Calculated properties

crystal; space group; system; expt.; theory; remark; result
CdZnTe2; Cm; In substituting for Zn (site 3 of 4), 1 in 12; -; SG4; doubtful: the cell, or its vacuum, may be too small for this result; theoretical largest spacing between adjacent energy levels near the Fermi level 0.372 eV
MnCr2Se4; P-1; neutral Cr-on-Mn antisite, 28-atom cell; -; HSE06 hybrid DFT; -; "theoretical largest spacing between adjacent energy levels near the Fermi level 0.594 eV; theoretical E_LUMO − E_HOMO 0.594 eV; total spin magnetic moment of the cell 1 μ_B; maximum local spin moment 4.395 μ_B"
ordered Hg0.25Zn0.75Se; Pmn21; -; -; DFT-LDA; -; "theoretical largest spacing between adjacent energy levels near the Fermi level 0.555 eV; theoretical E_LUMO − E_HOMO 0.555 eV"
1T-HfS2; -; -; band gap = 1.96 eV (indirect); LMBJ; -; "theoretical largest spacing between adjacent energy levels near the Fermi level 1.852 eV; theoretical E_LUMO − E_HOMO 1.852 eV"
ordered In0.125Ga0.875P0.25As0.75; Cm; Bi on the As site (Bi_As) (site 3 of 6), 1 in every 12 substituted; -; M06-SX; -; "theoretical largest spacing between adjacent energy levels near the Fermi level 1.020 eV; theoretical E_LUMO − E_HOMO 1.020 eV"
Ba2MnTe3; Pnma; -; -; DD-RSH-CAM; not the ground state; "theoretical largest spacing between adjacent energy levels near the Fermi level 2.101 eV; theoretical E_LUMO − E_HOMO 2.101 eV; maximum local spin moment 4.707 μ_B"
Sn2Ge2Si3; P1; -; -; HSE06 hybrid DFT; -; "theoretical largest spacing between adjacent energy levels near the Fermi level 0.609 eV; theoretical E_LUMO − E_HOMO 0.609 eV"
ZrSn4S2Se8; P3m1; -; -; DFT-LDA; -; "theoretical largest spacing between adjacent energy levels near the Fermi level 0.547 eV; theoretical E_LUMO − E_HOMO 0.547 eV"